First-principles data

- α-Al2O3 (R-3c), F on O's site next to interstitial H, net spin 0 μB at charge +2 and 1 μB at charge +1, in a metastable form at charge +2: DFT (r2SCAN) (remark: one charge is never the lowest (negative U); the pair isn't bound at some charges; from an extrapolated curve; such values missed their lab check) lattice relaxation energy in charge state +1, starting from the relaxed structure of charge state +2 4.35 eV
- zinc blende AlN with Be on 8.33% of the cation sites and Hf on 8.33% of the cation sites, stress-free, one quasi-random Al40Be4Hf4N48 cell: DFT (LDA) (remark: not checked against measurements) cell length a 4.359 Å
- N on Si's site with added H near the interface of pseudomorphic Si0.75Ge0.25 on Si(001), 0.3 Å into the Si0.75Ge0.25 from interface 1: hybrid DFT (HSE06) (remark: one site in one model; the passivant doesn't stay bonded at the defect; not checked against measurements) binding energy with respect to atomic H (positive = exothermic binding), q = 0 → 0 2.60 eV, H binding energy E<sub>b</sub> (free-atom reference, E<sub>F</sub> at the Si<sub>0.75</sub>Ge<sub>0.25</sub> VBM, positive = bound) 2.57 eV, energy released on binding a free H atom with the Fermi level in the middle of the Si<sub>0.75</sub>Ge<sub>0.25</sub> band gap 2.60 eV, H binding energy E<sub>b</sub> (free-atom reference, positive if bound, E<sub>F</sub> at the Si<sub>0.75</sub>Ge<sub>0.25</sub> CBM) 2.27 eV
- ZrH<sub>2</sub>Cl<sub>2</sub> + H<sub>2</sub> → ZrH<sub>3</sub>Cl + HCl (gas-phase protonolysis): collision-limit rate theory on r2SCAN-D4//ωB97X-D3(BJ) (remark: the same calculation in ωB97M-V missed its lab check on rates; no saddle was found, and the real rate may be far lower) upper limit to log₁₀ k at 100 °C (high-pressure limit, k in cm³ molecule⁻¹ s⁻¹) -38.8, upper limit to log₁₀ k at 200 °C (high-pressure limit, k in cm³ molecule⁻¹ s⁻¹) -32.3, upper limit to log₁₀ k at 300 °C (high-pressure limit, k in cm³ molecule⁻¹ s⁻¹) -28.1, upper limit to log₁₀ k at 400 °C (high-pressure limit, k in cm³ molecule⁻¹ s⁻¹) -25.1
- CoSi<sub>2</sub>(111) without adsorbates, its outer trilayer consisting of one Co plane between two Si planes, surface Si atom (bonded to 3 Co and 3 Si, and to N of the adsorbate; 0.1 Å below the adsorbate-free surface's top heavy atom) beside intact adsorbed benzotriazole, coverage 0.91 per nm²: r2SCAN on r2SCAN+rVV10 geometries net Bader charge of the silicon atom in the ground state 0.96 e, atoms-in-molecules (AIM) charge on Si with the core vacancy present and its charge counted 0.09 e
- a Si dangling bond (backed by three C) with N in place of the Si near the interface of SiO2 on 4H-SiC(11-20), 0.8 Å into the 4H-SiC from interface 2: HISS (remark: one site in one model; not checked against measurements) passivation reaction energy (negative if exothermic) exchanging atoms with N2 molecules and Si (Fermi level at mid-gap of 4H-SiC) 2.57 eV
- free-standing (001) slab of polar orthorhombic (Pca21) Hf<sub>0.5</sub>Zr<sub>0.5</sub>O<sub>2</sub> with 6 cation layers, polar axis c, Hf and Zr in alternate planes, 1×2 cell, with 2 × (OH⁻ added on the positive face and H⁺ added on the negative face), doped with 2 Sc for Hf and 1 O vacancy per 53 Å² cell, dopants in the middle layers: r2SCAN+rVV10 (remark: not checked against measurements; includes a rearrangement of a face; sensitive to the arrangement of H; its sign can depend on which middle layer the dopants took) Δ[E<sub>vac</sub>(+P face) − E<sub>vac</sub>(−P face)] on doping -1.25 eV
- wurtzite GaN (P63mc), S on N's site next to a vacancy of N, charge 0, Cs symmetry: RPBE at r2SCAN's lattice (remark: the structure may be metastable in r2SCAN) average S–Ga bond length over 3 bonds to the defect S 2.277 Å
- gaseous TiH(vinyl)3, name: hydridotrivinyltitanium: ωB97X-D3(BJ) ZPE 3.578 eV
- *Al(CH<sub>3</sub>)<sub>3</sub> + *NiCl<sub>2</sub> → *Al(CH<sub>3</sub>)<sub>3</sub>Cl + *NiCl on Al-terminated Ni<sub>2</sub>Al<sub>3</sub>(10-11): optB88-vdW//rev-vdW-DF2 (remark: the same calculation in rev-vdW-DF2 missed its lab check; further bonds break past the saddle) E<sub>a</sub> relative to separately adsorbed reactants 0.63 eV
- interstitial O near the interface of amorphous HfO2 on amorphous SiO2, 6.0 Å into the amorphous HfO2 from interface 1, bonded to 2 O at charge +2, bonded to 3 Hf at charge -2: DFT (r2SCAN) (remark: one site in one model; includes a wider rearrangement of the stack; the defect moves or rebonds away from this site; not converged with the cell's size; its depth differs with its charge; the same calculation in HSE06 missed its lab check) defect effective U parameter centered on charge state 0 0.10 eV, defect effective U parameter centered on charge state -1 -0.25 eV
- CH<sub>3</sub>-terminated Si(111) (one CH<sub>3</sub> per surface Si atom), F atom (bonded to C of the surface) of reacted XeF2 (split into Xe (with no bond to the surface), CH3F (with CH3 from the slab, with no bond to the surface) and F (on Si)), coverage 0.87 per nm²: HSE06 ΔSCF on r2SCAN+rVV10 geometries (remark: not checked against measurements; other products may be lower) F 1s binding energy shift relative to F bonded to Xe in gas-phase XeF<sub>2</sub> 0.09 eV
- bare Ru(0001), band of the Pt-C stretch of CH3 bonded to Pt (mixed with the skeletal bend at C bonded to three C and Pt; skeletal bend at CH bonded to two C, Pt and Ru; one mode per cell) at the reacting site after the step Pt(MeCp)Me3 → C9H15Pt* + H* (Pt(MeCp)Me3 dissociates at a C-H bond of the ring's methyl), 1.0 nm² cell: rev-vdW-DF2 (remark: such values missed their lab check in r2SCAN+rVV10; the product may have lower forms) vibrational frequency in the harmonic approximation 565 cm-1
- Ru-Al compound RuAl (Pm-3m, cubic), Ar on Ru's site near Ru on Al's site: DFT-PBEsol (remark: not checked against measurements; may not be converged with the cell's size; it's magnetic in only some functionals) formation energy relative to that of Ar on Al's site -0.21 eV
- PbZrO<sub>3</sub> (lead zirconium oxide) (Pbam, orthorhombic), Ru<sub>i</sub> center: hybrid DFT (HSE06) (remark: a lower state may be missing; less sure for a partly filled d or f shell; a charge may not be stable; the host's gap is unsure; this method missed its lab check) transition level (-2/-4) above E<sub>v</sub> 3.70 eV, transition level (-2/-4) below E<sub>c</sub> 0.22 eV
- clean AlAs(001)-c(4×4)β surface, reaction PH2C(CH3)3(g) → PHC(CH3)3* + H* (dissociative adsorption) at the two atoms of one dimer (bare As and bare As), the dimer is the middle one of its block, 1.28 nm² cell: rev-vdW-DF2//r2SCAN+rVV10 (remark: r2SCAN+rVV10 missed its lab check on barriers; other bonds change too) energy barrier in the reverse direction 0.47 eV
- Ti on Ga's site near the interface of amorphous Al2O3 on amorphous InGaZnO4, 0.5 Å into the amorphous InGaZnO4 from interface 2, at a site bonded to 5 O, Fermi level at the VBM of amorphous InGaZnO4, against hcp Ti and α-Ga: hybrid DFT (HSE06) (remark: one site in one model; a hybrid's energy for a metal is a doubtful reference; not checked against measurements) defect formation energy E<sub>f</sub> for q = +1 -6.53 eV, defect formation energy E<sub>f</sub> for q = 0 -3.03 eV
- amorphous oxide with a metal composition of In:Ga:Zn = 1:4:1, Zn atom (neighbours O at 1.95, 1.97, 2.03 and 2.07 Å; nearest metal Zn at 2.93 Å; 5.41 Å from the defect) at an O vacancy holding one H (charge 0; as H on metal; the missing O was bonded to 1 In and 2 Ga; nearest metals Ga at 1.7 Å, In at 2.2 Å, Ga at 2.9 Å, Ga at 3.2 Å and Ga at 3.6 Å): HSE06 on r2SCAN geometries (remark: a learned potential made the glass; it may ionize in a larger cell; this form is never the stable one in HSE06) s contribution to the local spin moment in the PAW sphere 0.007 electrons, p contribution to the atom's net spin in its projector augmented-wave (PAW) sphere 0.006 electrons, d-orbital spin population in the atom's PAW sphere 0.006 electrons
- aqueous reaction [Ca(C<sub>6</sub>H<sub>5</sub>O<sub>2</sub>)(H<sub>2</sub>O)<sub>5</sub>]+ + H<sub>2</sub>O ⇄ [Ca(C<sub>6</sub>H<sub>4</sub>O<sub>2</sub>)(H<sub>2</sub>O)<sub>6</sub>] + H+, ligand, in any protonation state: catecholate: r2SCAN-D4/SMD//B3LYP-D4 with 12 explicit outer waters (remark: the same calculation in ωB97M-V/SMD missed its lab check; the method's mean absolute error on like measurements is 2.6 log units) −log₁₀ K<sub>a</sub> (T = 25 °C) 7.4
- near-interface Fe_Ga in an a-Al<sub>2</sub>O<sub>3</sub>/a-InGa<sub>3</sub>Zn<sub>2</sub>O<sub>8</sub> stack, 0.4 Å into the amorphous InGa3Zn2O8 from interface 1, at a site bonded to 4 O: hybrid DFT (HSE06) (remark: one site in one model; this method missed its lab check) isotropic HFCC (57Fe) of the atom with the largest spin population, charge state -1 -27.6 MHz
- interstitial O near the interface of Al2O3 on GaN(0001), 2.2 Å into the GaN from interface 1, the Ga face, (0001), of GaN against Al2O3, bonded to 4 Ga at charge +2, bonded to 3 Ga at charge -2: TASK (remark: one site in one model; not converged with the cell's size; the same calculation in HSE06 missed its lab check) E<sub>t</sub> − E<sub>v</sub> (0/-2), GaN 2.07 eV
- SiO<sub>2</sub> on Si<sub>0.75</sub>Ge<sub>0.25</sub>(001) strained to the silicon lattice, Si dangling bond (backed by two Si and one Ge, a centre of the Pb family) with added S near the interface, 0.9 Å into the Si0.75Ge0.25 from interface 1: hybrid DFT (HSE06) (remark: one site in one model; the passivant also bonds to other atoms; the defect moves or rebonds away from this site) total spin moment in charge state +1 0.00 Bohr magnetons, shortest bond distance from the S atom, to a neighbouring Si, charge state +1 2.082 Å, IAO partial charge on S (charge state +1) -0.31 e
- MoN (molybdenum nitride) (Pnma, orthorhombic), Ge<sub>N</sub> center: optB86b-vdW on r2SCAN geometries (remark: not checked against measurements; the perfect host can distort, which makes this less sure) dissolution energy of Ge with bulk Ge and N<sub>2</sub> as reference states 5.12 eV
- amorphous-phase HfAl<sub>2</sub>O<sub>5</sub>, one Ne atom: r2SCAN+rVV10 (remark: not checked against measurements; a learned potential made the glass; in some cells the top is approximate, as no saddle converged, or what the saddle joins is unconfirmed, or the barrier is only a lower bound for its path) median permeation barrier over 5 cells (highest point on the lowest-barrier path through the glass, relative to the free gas) 2.82 eV, E<sub>perm</sub> incl. ZPE (top of easiest path through the glass vs. free gas, median of 5 cells) 2.87 eV, median E<sub>a</sub> for diffusion (highest transition state on the easiest route through the glass vs. the most stable site, n = 5 cells) 2.34 eV, E<sub>top</sub> − E<sub>site</sub> for diffusion, ZPE included (highest point of the easiest path through the glass above the lowest-energy site, 5-cell median) 2.35 eV